Relaxed structures from a DFT study of these cases:
- a 2-atom Ni cluster on bare TiC(100)
- a single Ni adatom on bare TiC(100)
- a 3-atom Ni cluster on bare TiC(100)
- a 4-atom Ni cluster on bare TiC(100)
- a 5-atom Ni cluster on bare TiC(100)
- a 6-atom Ni cluster on bare TiC(100)

They can include metastable forms and reference structures, such as a clean host or a free molecule. Learned potentials proposed many of the starting structures, and made any amorphous part.

A slab (C52Ni4Ti52, net moment 2.4 μB), relaxed in r2SCAN+rVV10 with the first 52 atoms held:
108
Lattice="11.0156 0 0 0 11.0156 0 0 0 25" pbc="T T F"
C 0 0 2
Ti 2.118 0.424 2
C 4.237 0.847 2
Ti 6.355 1.271 2
C 8.474 1.695 2
Ti 10.592 2.118 2
C 1.695 2.542 2
Ti 3.813 2.966 2
C 5.932 3.389 2
Ti 8.05 3.813 2
C 10.168 4.237 2
Ti 1.271 4.66 2
C 3.389 5.084 2
Ti 5.508 5.508 2
C 7.626 5.932 2
Ti 9.745 6.355 2
C 0.847 6.779 2
Ti 2.966 7.202 2
C 5.084 7.626 2
Ti 7.202 8.05 2
C 9.321 8.474 2
Ti 0.424 8.897 2
C 2.542 9.321 2
Ti 4.66 9.745 2
C 6.779 10.168 2
Ti 8.897 10.592 2
Ti 0 0 4.16
C 2.118 0.424 4.16
Ti 4.237 0.847 4.16
C 6.355 1.271 4.16
Ti 8.474 1.695 4.16
C 10.592 2.118 4.16
Ti 1.695 2.542 4.16
C 3.813 2.966 4.16
Ti 5.932 3.389 4.16
C 8.05 3.813 4.16
Ti 10.168 4.237 4.16
C 1.271 4.66 4.16
Ti 3.389 5.084 4.16
C 5.508 5.508 4.16
Ti 7.626 5.932 4.16
C 9.745 6.355 4.16
Ti 0.847 6.779 4.16
C 2.966 7.202 4.16
Ti 5.084 7.626 4.16
C 7.202 8.05 4.16
Ti 9.321 8.474 4.16
C 0.424 8.897 4.16
Ti 2.542 9.321 4.16
C 4.66 9.745 4.16
Ti 6.779 10.168 4.16
C 8.897 10.592 4.16
C 11.011 0.007 6.332
Ti 2.114 0.425 6.299
C 4.236 0.846 6.318
Ti 6.349 1.266 6.292
C 8.471 1.691 6.314
Ti 10.586 2.116 6.295
C 1.695 2.541 6.336
Ti 3.817 2.962 6.296
C 5.938 3.385 6.332
Ti 8.05 3.805 6.296
C 10.171 4.239 6.259
Ti 1.289 4.666 6.301
C 3.398 5.084 6.328
Ti 5.512 5.503 6.299
C 7.625 5.928 6.336
Ti 9.744 6.372 6.301
C 0.853 6.79 6.332
Ti 2.97 7.206 6.296
C 5.083 7.627 6.319
Ti 7.196 8.05 6.294
C 9.319 8.478 6.325
Ti 0.425 8.902 6.297
C 2.542 9.325 6.319
Ti 4.657 9.744 6.291
C 6.774 10.163 6.316
Ti 8.894 10.588 6.291
Ti 10.191 4.269 8.283
Ti 4.239 0.838 8.396
Ti 8.436 1.641 8.392
Ti 1.721 2.51 8.414
Ti 5.927 3.368 8.414
Ti 3.426 5.087 8.406
Ti 7.589 5.941 8.413
Ti 0.886 6.837 8.421
Ti 5.079 7.634 8.397
Ti 9.306 8.503 8.403
Ti 2.55 9.334 8.396
Ti 6.763 10.157 8.392
Ti 11.008 11.008 8.415
C 2.117 0.428 8.503
C 6.342 1.25 8.495
C 3.824 2.956 8.515
C 1.325 4.666 8.509
C 5.514 5.504 8.504
C 9.73 6.403 8.508
C 2.973 7.217 8.505
C 7.19 8.045 8.507
C 0.429 8.915 8.509
C 4.656 9.743 8.501
C 8.883 10.576 8.494
C 10.546 2.122 8.611
C 8.072 3.768 8.608
Ni 9.487 3.217 10.116
Ni 0.704 4.513 10.254
Ni 9.826 5.776 10.254
Ni 10.23 4.327 12.004

A slab (C52Ni4Ti52), relaxed in r2SCAN+rVV10 with the first 52 atoms held:
108
Lattice="11.0156 0 0 0 11.0156 0 0 0 25" pbc="T T F"
C 0 0 2
Ti 2.118 0.424 2
C 4.237 0.847 2
Ti 6.355 1.271 2
C 8.474 1.695 2
Ti 10.592 2.118 2
C 1.695 2.542 2
Ti 3.813 2.966 2
C 5.932 3.389 2
Ti 8.05 3.813 2
C 10.168 4.237 2
Ti 1.271 4.66 2
C 3.389 5.084 2
Ti 5.508 5.508 2
C 7.626 5.932 2
Ti 9.745 6.355 2
C 0.847 6.779 2
Ti 2.966 7.202 2
C 5.084 7.626 2
Ti 7.202 8.05 2
C 9.321 8.474 2
Ti 0.424 8.897 2
C 2.542 9.321 2
Ti 4.66 9.745 2
C 6.779 10.168 2
Ti 8.897 10.592 2
Ti 0 0 4.16
C 2.118 0.424 4.16
Ti 4.237 0.847 4.16
C 6.355 1.271 4.16
Ti 8.474 1.695 4.16
C 10.592 2.118 4.16
Ti 1.695 2.542 4.16
C 3.813 2.966 4.16
Ti 5.932 3.389 4.16
C 8.05 3.813 4.16
Ti 10.168 4.237 4.16
C 1.271 4.66 4.16
Ti 3.389 5.084 4.16
C 5.508 5.508 4.16
Ti 7.626 5.932 4.16
C 9.745 6.355 4.16
Ti 0.847 6.779 4.16
C 2.966 7.202 4.16
Ti 5.084 7.626 4.16
C 7.202 8.05 4.16
Ti 9.321 8.474 4.16
C 0.424 8.897 4.16
Ti 2.542 9.321 4.16
C 4.66 9.745 4.16
Ti 6.779 10.168 4.16
C 8.897 10.592 4.16
Ti 4.66 9.745 6.181
C 0 0.003 6.327
Ti 2.131 0.417 6.327
C 4.24 0.835 6.329
Ti 6.348 1.258 6.327
C 8.475 1.699 6.328
Ti 10.598 2.123 6.293
C 1.691 2.544 6.328
Ti 3.805 2.987 6.277
C 5.935 3.39 6.327
Ti 8.054 3.807 6.293
C 10.168 4.237 6.315
Ti 1.267 4.667 6.293
C 3.386 5.084 6.327
Ti 5.516 5.486 6.277
C 7.63 5.93 6.328
Ti 9.738 6.351 6.293
C 0.846 6.775 6.328
Ti 2.973 7.215 6.327
C 5.081 7.638 6.329
Ti 7.19 8.057 6.327
C 9.321 8.471 6.327
Ti 0.402 8.889 6.277
C 2.554 9.324 6.329
C 6.767 10.165 6.329
Ti 8.919 10.6 6.277
Ti 10.993 0.02 8.406
Ti 4.196 1.055 8.414
Ti 8.507 1.726 8.406
Ti 1.663 2.576 8.406
Ti 5.952 3.412 8.406
Ti 10.168 4.237 8.393
Ti 3.369 5.061 8.406
Ti 7.658 5.898 8.406
Ti 0.814 6.747 8.406
Ti 5.125 7.419 8.414
Ti 9.344 8.453 8.406
Ti 2.335 9.28 8.414
Ti 6.986 10.209 8.414
C 10.591 2.126 8.504
C 3.801 3.006 8.493
C 8.058 3.814 8.504
C 1.263 4.66 8.504
C 5.52 5.468 8.493
C 9.745 6.347 8.504
C 0.384 8.885 8.493
C 8.937 10.604 8.493
C 2.131 0.422 8.605
C 6.353 1.259 8.605
C 2.968 7.215 8.605
C 7.19 8.052 8.605
Ni 5.642 0.205 10.157
Ni 3.679 8.268 10.157
Ni 6.137 8.763 10.157
Ni 3.184 10.726 10.156
C 4.661 9.744 10.65

A slab (C52Ni4Ti52, net moment 1.7 μB), relaxed in RPBE with the first 52 atoms held:
108
Lattice="11.0156 0 0 0 11.0156 0 0 0 25" pbc="T T F"
C 0 0 2
Ti 2.118 0.424 2
C 4.237 0.847 2
Ti 6.355 1.271 2
C 8.474 1.695 2
Ti 10.592 2.118 2
C 1.695 2.542 2
Ti 3.813 2.966 2
C 5.932 3.389 2
Ti 8.05 3.813 2
C 10.168 4.237 2
Ti 1.271 4.66 2
C 3.389 5.084 2
Ti 5.508 5.508 2
C 7.626 5.932 2
Ti 9.745 6.355 2
C 0.847 6.779 2
Ti 2.966 7.202 2
C 5.084 7.626 2
Ti 7.202 8.05 2
C 9.321 8.474 2
Ti 0.424 8.897 2
C 2.542 9.321 2
Ti 4.66 9.745 2
C 6.779 10.168 2
Ti 8.897 10.592 2
Ti 0 0 4.16
C 2.118 0.424 4.16
Ti 4.237 0.847 4.16
C 6.355 1.271 4.16
Ti 8.474 1.695 4.16
C 10.592 2.118 4.16
Ti 1.695 2.542 4.16
C 3.813 2.966 4.16
Ti 5.932 3.389 4.16
C 8.05 3.813 4.16
Ti 10.168 4.237 4.16
C 1.271 4.66 4.16
Ti 3.389 5.084 4.16
C 5.508 5.508 4.16
Ti 7.626 5.932 4.16
C 9.745 6.355 4.16
Ti 0.847 6.779 4.16
C 2.966 7.202 4.16
Ti 5.084 7.626 4.16
C 7.202 8.05 4.16
Ti 9.321 8.474 4.16
C 0.424 8.897 4.16
Ti 2.542 9.321 4.16
C 4.66 9.745 4.16
Ti 6.779 10.168 4.16
C 8.897 10.592 4.16
C 11.012 0.003 6.339
Ti 2.115 0.428 6.314
Ti 6.356 1.275 6.315
C 8.476 1.698 6.339
Ti 10.592 2.118 6.311
C 1.692 2.538 6.339
Ti 3.812 2.962 6.315
Ti 8.054 3.809 6.314
C 10.172 4.234 6.339
Ti 1.267 4.657 6.314
Ti 5.509 5.502 6.336
Ti 9.748 6.354 6.315
Ti 2.96 7.201 6.336
C 5.084 7.626 6.332
Ti 7.208 8.051 6.336
Ti 0.42 8.898 6.315
Ti 4.659 9.75 6.336
Ti 8.901 10.596 6.314
C 4.235 0.85 6.35
C 5.933 3.387 6.35
C 3.387 5.078 6.357
C 7.632 5.929 6.357
C 0.845 6.777 6.35
C 9.323 8.475 6.35
C 2.536 9.323 6.357
C 6.782 10.174 6.357
Ti 11.005 0.015 8.441
Ti 8.489 1.705 8.441
Ti 1.679 2.531 8.441
Ti 10.179 4.221 8.441
Ti 5.084 7.626 8.44
Ti 4.224 0.879 8.455
Ti 5.944 3.358 8.455
Ti 3.344 5.018 8.456
Ti 7.693 5.886 8.456
Ti 0.816 6.766 8.455
Ti 9.352 8.486 8.455
Ti 2.476 9.366 8.456
Ti 6.824 10.235 8.456
C 2.101 0.429 8.572
C 6.366 1.284 8.575
C 10.592 2.118 8.569
C 3.802 2.952 8.575
C 8.067 3.808 8.572
C 1.266 4.644 8.572
C 5.519 5.463 8.6
C 9.758 6.344 8.575
C 2.921 7.192 8.6
C 7.247 8.061 8.6
C 0.41 8.908 8.575
C 4.649 9.789 8.6
C 8.902 10.609 8.572
Ni 5.413 5.982 10.371
Ni 3.44 7.297 10.371
Ni 6.728 7.956 10.371
Ni 4.755 9.271 10.371

A slab (C52Ni4Ti52, net moment 1.5 μB), relaxed in RPBE with the first 52 atoms held:
108
Lattice="11.0156 0 0 0 11.0156 0 0 0 25" pbc="T T F"
C 0 0 2
Ti 2.118 0.424 2
C 4.237 0.847 2
Ti 6.355 1.271 2
C 8.474 1.695 2
Ti 10.592 2.118 2
C 1.695 2.542 2
Ti 3.813 2.966 2
C 5.932 3.389 2
Ti 8.05 3.813 2
C 10.168 4.237 2
Ti 1.271 4.66 2
C 3.389 5.084 2
Ti 5.508 5.508 2
C 7.626 5.932 2
Ti 9.745 6.355 2
C 0.847 6.779 2
Ti 2.966 7.202 2
C 5.084 7.626 2
Ti 7.202 8.05 2
C 9.321 8.474 2
Ti 0.424 8.897 2
C 2.542 9.321 2
Ti 4.66 9.745 2
C 6.779 10.168 2
Ti 8.897 10.592 2
Ti 0 0 4.16
C 2.118 0.424 4.16
Ti 4.237 0.847 4.16
C 6.355 1.271 4.16
Ti 8.474 1.695 4.16
C 10.592 2.118 4.16
Ti 1.695 2.542 4.16
C 3.813 2.966 4.16
Ti 5.932 3.389 4.16
C 8.05 3.813 4.16
Ti 10.168 4.237 4.16
C 1.271 4.66 4.16
Ti 3.389 5.084 4.16
C 5.508 5.508 4.16
Ti 7.626 5.932 4.16
C 9.745 6.355 4.16
Ti 0.847 6.779 4.16
C 2.966 7.202 4.16
Ti 5.084 7.626 4.16
C 7.202 8.05 4.16
Ti 9.321 8.474 4.16
C 0.424 8.897 4.16
Ti 2.542 9.321 4.16
C 4.66 9.745 4.16
Ti 6.779 10.168 4.16
C 8.897 10.592 4.16
Ti 2.113 0.426 6.326
C 4.235 0.846 6.345
Ti 6.349 1.267 6.317
C 8.472 1.692 6.344
Ti 10.586 2.118 6.319
Ti 3.817 2.962 6.321
Ti 8.051 3.807 6.32
C 10.17 4.237 6.289
Ti 1.287 4.664 6.336
Ti 5.513 5.503 6.325
Ti 9.744 6.37 6.335
Ti 2.969 7.205 6.321
C 5.083 7.626 6.346
Ti 7.197 8.05 6.318
Ti 0.425 8.901 6.322
C 2.541 9.324 6.347
Ti 4.657 9.743 6.315
C 6.774 10.163 6.342
Ti 8.895 10.588 6.317
C 11.011 0.006 6.361
C 1.695 2.539 6.363
C 5.938 3.385 6.36
C 3.399 5.084 6.355
C 7.624 5.928 6.363
C 0.854 6.79 6.359
C 9.318 8.479 6.352
Ti 10.193 4.271 8.348
Ti 4.24 0.836 8.447
Ti 8.435 1.639 8.449
Ti 5.077 7.634 8.448
Ti 2.549 9.332 8.449
Ti 6.761 10.156 8.443
Ti 1.726 2.509 8.474
Ti 5.926 3.368 8.47
Ti 3.427 5.085 8.461
Ti 7.586 5.945 8.473
Ti 0.883 6.833 8.481
Ti 9.304 8.503 8.459
Ti 11.008 11.006 8.47
C 2.117 0.425 8.573
C 6.342 1.249 8.564
C 3.827 2.954 8.586
C 1.323 4.668 8.566
C 5.511 5.504 8.573
C 9.731 6.402 8.566
C 2.972 7.215 8.576
C 7.188 8.045 8.576
C 0.427 8.916 8.582
C 4.655 9.743 8.571
C 8.882 10.575 8.563
C 10.546 2.124 8.708
C 8.074 3.767 8.706
Ni 9.488 3.216 10.236
Ni 0.747 4.464 10.332
Ni 9.764 5.792 10.332
Ni 10.273 4.389 12.155

A slab (C52Ni5Ti52, net moment 2.1 μB), relaxed in r2SCAN+rVV10 with the first 52 atoms held:
109
Lattice="11.0156 0 0 0 11.0156 0 0 0 25" pbc="T T F"
C 0 0 2
Ti 2.118 0.424 2
C 4.237 0.847 2
Ti 6.355 1.271 2
C 8.474 1.695 2
Ti 10.592 2.118 2
C 1.695 2.542 2
Ti 3.813 2.966 2
C 5.932 3.389 2
Ti 8.05 3.813 2
C 10.168 4.237 2
Ti 1.271 4.66 2
C 3.389 5.084 2
Ti 5.508 5.508 2
C 7.626 5.932 2
Ti 9.745 6.355 2
C 0.847 6.779 2
Ti 2.966 7.202 2
C 5.084 7.626 2
Ti 7.202 8.05 2
C 9.321 8.474 2
Ti 0.424 8.897 2
C 2.542 9.321 2
Ti 4.66 9.745 2
C 6.779 10.168 2
Ti 8.897 10.592 2
Ti 0 0 4.16
C 2.118 0.424 4.16
Ti 4.237 0.847 4.16
C 6.355 1.271 4.16
Ti 8.474 1.695 4.16
C 10.592 2.118 4.16
Ti 1.695 2.542 4.16
C 3.813 2.966 4.16
Ti 5.932 3.389 4.16
C 8.05 3.813 4.16
Ti 10.168 4.237 4.16
C 1.271 4.66 4.16
Ti 3.389 5.084 4.16
C 5.508 5.508 4.16
Ti 7.626 5.932 4.16
C 9.745 6.355 4.16
Ti 0.847 6.779 4.16
C 2.966 7.202 4.16
Ti 5.084 7.626 4.16
C 7.202 8.05 4.16
Ti 9.321 8.474 4.16
C 0.424 8.897 4.16
Ti 2.542 9.321 4.16
C 4.66 9.745 4.16
Ti 6.779 10.168 4.16
C 8.897 10.592 4.16
C 0 0.001 6.319
Ti 2.119 0.423 6.283
C 4.239 0.85 6.31
Ti 6.359 1.275 6.281
C 8.47 1.695 6.312
Ti 10.586 2.114 6.283
C 1.692 2.527 6.314
Ti 3.818 2.946 6.272
C 5.93 3.395 6.328
Ti 8.04 3.817 6.298
C 10.159 4.233 6.33
Ti 1.261 4.649 6.3
C 3.392 5.083 6.313
Ti 5.5 5.514 6.307
C 7.62 5.933 6.344
Ti 9.739 6.353 6.308
C 0.857 6.777 6.308
Ti 2.975 7.199 6.276
C 5.082 7.629 6.324
Ti 7.214 8.055 6.282
C 9.316 8.473 6.329
Ti 0.433 8.897 6.315
C 2.553 9.312 6.346
Ti 4.665 9.756 6.284
C 6.782 10.18 6.308
Ti 8.896 10.599 6.283
Ti 10.998 0.034 8.392
Ti 4.255 0.857 8.386
Ti 8.462 1.69 8.388
Ti 1.69 2.482 8.387
Ti 5.941 3.363 8.406
Ti 10.124 4.172 8.41
Ti 3.383 4.933 8.363
Ti 7.609 5.924 8.427
Ti 0.83 6.767 8.382
Ti 5.176 7.728 8.384
Ti 9.261 8.518 8.404
Ti 2.594 9.4 8.433
Ti 6.787 10.21 8.38
C 2.134 0.422 8.512
C 6.356 1.284 8.504
C 10.578 2.104 8.504
C 3.81 2.938 8.488
C 8.039 3.804 8.505
C 1.266 4.596 8.477
C 7.203 8.086 8.495
C 0.43 8.941 8.485
C 4.684 9.779 8.482
C 8.89 10.601 8.503
C 5.495 5.52 8.635
C 9.713 6.346 8.58
C 3.042 7.224 8.864
Ni 4.231 6.253 10.04
Ni 0.353 8.64 10.246
Ni 1.246 5.007 10.252
Ni 10.441 6.482 10.305
Ni 2.083 7.158 10.452

A slab (C52Ni5Ti52, net moment 2.7 μB), relaxed in r2SCAN+rVV10 with the first 52 atoms held:
109
Lattice="11.0156 0 0 0 11.0156 0 0 0 25" pbc="T T F"
C 0 0 2
Ti 2.118 0.424 2
C 4.237 0.847 2
Ti 6.355 1.271 2
C 8.474 1.695 2
Ti 10.592 2.118 2
C 1.695 2.542 2
Ti 3.813 2.966 2
C 5.932 3.389 2
Ti 8.05 3.813 2
C 10.168 4.237 2
Ti 1.271 4.66 2
C 3.389 5.084 2
Ti 5.508 5.508 2
C 7.626 5.932 2
Ti 9.745 6.355 2
C 0.847 6.779 2
Ti 2.966 7.202 2
C 5.084 7.626 2
Ti 7.202 8.05 2
C 9.321 8.474 2
Ti 0.424 8.897 2
C 2.542 9.321 2
Ti 4.66 9.745 2
C 6.779 10.168 2
Ti 8.897 10.592 2
Ti 0 0 4.16
C 2.118 0.424 4.16
Ti 4.237 0.847 4.16
C 6.355 1.271 4.16
Ti 8.474 1.695 4.16
C 10.592 2.118 4.16
Ti 1.695 2.542 4.16
C 3.813 2.966 4.16
Ti 5.932 3.389 4.16
C 8.05 3.813 4.16
Ti 10.168 4.237 4.16
C 1.271 4.66 4.16
Ti 3.389 5.084 4.16
C 5.508 5.508 4.16
Ti 7.626 5.932 4.16
C 9.745 6.355 4.16
Ti 0.847 6.779 4.16
C 2.966 7.202 4.16
Ti 5.084 7.626 4.16
C 7.202 8.05 4.16
Ti 9.321 8.474 4.16
C 0.424 8.897 4.16
Ti 2.542 9.321 4.16
C 4.66 9.745 4.16
Ti 6.779 10.168 4.16
C 8.897 10.592 4.16
C 11.008 0.002 6.331
Ti 2.116 0.429 6.306
C 4.242 0.848 6.335
Ti 6.36 1.271 6.289
C 8.47 1.696 6.315
Ti 10.589 2.124 6.293
C 1.694 2.547 6.337
Ti 3.816 2.968 6.292
C 5.937 3.39 6.315
Ti 8.049 3.811 6.284
C 10.168 4.234 6.327
Ti 1.272 4.661 6.307
C 3.393 5.077 6.321
Ti 5.518 5.501 6.283
C 7.628 5.928 6.313
Ti 9.738 6.353 6.287
C 0.839 6.776 6.319
Ti 2.966 7.19 6.308
C 5.095 7.626 6.325
Ti 7.204 8.051 6.287
C 9.318 8.476 6.324
Ti 0.413 8.903 6.295
C 2.541 9.324 6.29
Ti 4.667 9.745 6.301
C 6.777 10.169 6.327
Ti 8.892 10.594 6.288
Ti 2.544 9.315 8.345
Ti 10.947 0.035 8.406
Ti 4.284 0.897 8.405
Ti 8.463 1.703 8.39
Ti 1.69 2.546 8.414
Ti 5.954 3.389 8.39
Ti 10.129 4.223 8.4
Ti 3.456 5.055 8.412
Ti 7.635 5.921 8.388
Ti 0.774 6.771 8.397
C 3.001 7.182 8.446
Ti 5.152 7.589 8.393
Ti 9.283 8.472 8.398
Ti 6.804 10.177 8.408
C 2.108 0.468 8.515
C 6.361 1.28 8.502
C 10.57 2.114 8.507
C 3.837 2.967 8.504
C 8.052 3.811 8.5
C 5.53 5.5 8.495
C 9.727 6.351 8.492
C 7.213 8.042 8.501
C 8.881 10.601 8.504
C 1.249 4.634 8.559
C 0.376 8.891 8.55
C 4.696 9.747 8.586
Ni 1.646 5.32 10.215
Ni 2.807 7.408 10.225
Ni 2.178 10.94 10.248
Ni 1.051 8.942 10.304
Ni 3.972 9.479 10.29

A slab (C52Ni5Ti52, net moment 2.8 μB), relaxed in r2SCAN+rVV10 with the first 52 atoms held:
109
Lattice="11.0156 0 0 0 11.0156 0 0 0 25" pbc="T T F"
C 0 0 2
Ti 2.118 0.424 2
C 4.237 0.847 2
Ti 6.355 1.271 2
C 8.474 1.695 2
Ti 10.592 2.118 2
C 1.695 2.542 2
Ti 3.813 2.966 2
C 5.932 3.389 2
Ti 8.05 3.813 2
C 10.168 4.237 2
Ti 1.271 4.66 2
C 3.389 5.084 2
Ti 5.508 5.508 2
C 7.626 5.932 2
Ti 9.745 6.355 2
C 0.847 6.779 2
Ti 2.966 7.202 2
C 5.084 7.626 2
Ti 7.202 8.05 2
C 9.321 8.474 2
Ti 0.424 8.897 2
C 2.542 9.321 2
Ti 4.66 9.745 2
C 6.779 10.168 2
Ti 8.897 10.592 2
Ti 0 0 4.16
C 2.118 0.424 4.16
Ti 4.237 0.847 4.16
C 6.355 1.271 4.16
Ti 8.474 1.695 4.16
C 10.592 2.118 4.16
Ti 1.695 2.542 4.16
C 3.813 2.966 4.16
Ti 5.932 3.389 4.16
C 8.05 3.813 4.16
Ti 10.168 4.237 4.16
C 1.271 4.66 4.16
Ti 3.389 5.084 4.16
C 5.508 5.508 4.16
Ti 7.626 5.932 4.16
C 9.745 6.355 4.16
Ti 0.847 6.779 4.16
C 2.966 7.202 4.16
Ti 5.084 7.626 4.16
C 7.202 8.05 4.16
Ti 9.321 8.474 4.16
C 0.424 8.897 4.16
Ti 2.542 9.321 4.16
C 4.66 9.745 4.16
Ti 6.779 10.168 4.16
C 8.897 10.592 4.16
C 11.012 0.004 6.33
Ti 2.109 0.432 6.296
C 4.236 0.858 6.318
Ti 6.355 1.271 6.305
C 8.468 1.696 6.326
Ti 10.588 2.125 6.287
C 1.69 2.546 6.325
Ti 3.812 2.973 6.288
C 5.933 3.39 6.327
Ti 8.05 3.811 6.291
C 10.166 4.235 6.314
Ti 1.27 4.661 6.288
C 3.389 5.087 6.327
Ti 5.511 5.505 6.287
C 7.631 5.928 6.314
Ti 9.743 6.35 6.287
C 0.848 6.774 6.333
Ti 2.969 7.196 6.303
C 5.091 7.617 6.326
Ti 7.211 8.042 6.283
C 9.321 8.47 6.323
Ti 0.418 8.896 6.303
C 2.539 9.32 6.291
Ti 4.672 9.749 6.308
C 6.786 10.17 6.321
Ti 8.894 10.592 6.291
Ti 2.547 9.322 8.346
Ti 10.961 0.044 8.403
Ti 4.215 0.916 8.394
Ti 8.488 1.712 8.402
Ti 1.673 2.58 8.4
Ti 5.938 3.423 8.401
Ti 10.157 4.234 8.391
Ti 3.397 5.061 8.405
Ti 7.643 5.917 8.391
Ti 0.814 6.721 8.405
Ti 5.147 7.577 8.394
Ti 9.303 8.456 8.398
C 4.694 9.722 8.447
Ti 6.828 10.13 8.41
C 2.103 0.47 8.543
C 10.575 2.125 8.503
C 3.806 2.986 8.497
C 8.054 3.821 8.503
C 1.26 4.654 8.505
C 5.524 5.5 8.502
C 9.746 6.341 8.503
C 7.221 8.035 8.499
C 0.382 8.886 8.522
C 8.897 10.594 8.502
C 6.37 1.301 8.562
C 2.98 7.168 8.577
Ni 5.86 0.677 10.217
Ni 4.397 9.8 10.229
Ni 2.953 7.911 10.287
Ni 0.932 9.046 10.256
Ni 2.328 10.869 10.303

A slab (C52Ni5Ti52, net moment 2.2 μB), relaxed in r2SCAN+rVV10 with the first 52 atoms held:
109
Lattice="11.0156 0 0 0 11.0156 0 0 0 25" pbc="T T F"
C 0 0 2
Ti 2.118 0.424 2
C 4.237 0.847 2
Ti 6.355 1.271 2
C 8.474 1.695 2
Ti 10.592 2.118 2
C 1.695 2.542 2
Ti 3.813 2.966 2
C 5.932 3.389 2
Ti 8.05 3.813 2
C 10.168 4.237 2
Ti 1.271 4.66 2
C 3.389 5.084 2
Ti 5.508 5.508 2
C 7.626 5.932 2
Ti 9.745 6.355 2
C 0.847 6.779 2
Ti 2.966 7.202 2
C 5.084 7.626 2
Ti 7.202 8.05 2
C 9.321 8.474 2
Ti 0.424 8.897 2
C 2.542 9.321 2
Ti 4.66 9.745 2
C 6.779 10.168 2
Ti 8.897 10.592 2
Ti 0 0 4.16
C 2.118 0.424 4.16
Ti 4.237 0.847 4.16
C 6.355 1.271 4.16
Ti 8.474 1.695 4.16
C 10.592 2.118 4.16
Ti 1.695 2.542 4.16
C 3.813 2.966 4.16
Ti 5.932 3.389 4.16
C 8.05 3.813 4.16
Ti 10.168 4.237 4.16
C 1.271 4.66 4.16
Ti 3.389 5.084 4.16
C 5.508 5.508 4.16
Ti 7.626 5.932 4.16
C 9.745 6.355 4.16
Ti 0.847 6.779 4.16
C 2.966 7.202 4.16
Ti 5.084 7.626 4.16
C 7.202 8.05 4.16
Ti 9.321 8.474 4.16
C 0.424 8.897 4.16
Ti 2.542 9.321 4.16
C 4.66 9.745 4.16
Ti 6.779 10.168 4.16
C 8.897 10.592 4.16
C 11.007 0.005 6.328
Ti 2.117 0.432 6.311
C 4.24 0.854 6.329
Ti 6.357 1.274 6.291
C 8.47 1.698 6.314
Ti 10.587 2.124 6.289
C 1.692 2.547 6.324
Ti 3.815 2.968 6.291
C 5.934 3.392 6.314
Ti 8.05 3.813 6.287
C 10.166 4.234 6.314
Ti 1.27 4.658 6.291
C 3.392 5.079 6.324
Ti 5.513 5.502 6.289
C 7.63 5.929 6.314
Ti 9.742 6.352 6.291
C 0.844 6.772 6.329
Ti 2.967 7.194 6.311
C 5.093 7.621 6.328
Ti 7.208 8.047 6.289
C 9.316 8.472 6.324
Ti 0.416 8.896 6.311
C 2.542 9.321 6.292
Ti 4.668 9.746 6.312
C 6.783 10.17 6.324
Ti 8.892 10.594 6.289
Ti 10.954 0.042 8.401
Ti 4.275 0.904 8.411
Ti 8.462 1.709 8.391
Ti 1.682 2.572 8.404
Ti 5.945 3.398 8.392
Ti 10.155 4.228 8.392
Ti 3.402 5.054 8.404
Ti 7.638 5.917 8.391
Ti 0.809 6.722 8.411
Ti 5.146 7.584 8.402
Ti 9.293 8.462 8.404
Ti 2.542 9.321 8.353
Ti 6.807 10.18 8.404
C 2.102 0.467 8.502
C 6.36 1.288 8.503
C 10.576 2.123 8.501
C 3.824 2.979 8.503
C 8.05 3.813 8.498
C 1.26 4.647 8.503
C 5.524 5.503 8.501
C 9.74 6.338 8.503
C 2.982 7.159 8.502
C 7.215 8.04 8.501
C 0.379 8.892 8.5
C 4.705 9.75 8.501
C 8.885 10.601 8.501
Ni 2.844 7.674 10.255
Ni 0.898 8.96 10.256
Ni 4.184 9.68 10.257
Ni 2.242 10.971 10.255
Ni 2.538 9.324 11.888
